According to vdW-DF2, GeH4 adsorbed on bare Ir(111) (coverage 0.98 per nm², reacted: split into GeH (on Ir) and 3 × H (on Ir), 3 Ge-H bonds opened) has a length of the shortest adsorbate-to-surface Ge-Ir bond of 2.45 Å.